Simulation summary

Compound & System & Theory & Remark & Surface segregation energy from the fifth atomic layer to a covered site (negative if favourable) [eV] & Surface segregation energy from the fifth atomic layer to a threefold site (negative if favourable) [eV] & Segregation energy E_seg in the third atomic layer relative to the fifth (negative if favourable) [eV] \\
\hline
H-covered GaN(0001̄) surface & neutral As atom on N's site, three out of four top-layer atoms carry H, 1.05 nm² simulation cell & rev-vdW-DF2//r²SCAN+rVV10 & r2SCAN+rVV10 missed its lab check & -0.58 & -2.63 & -0.40 \\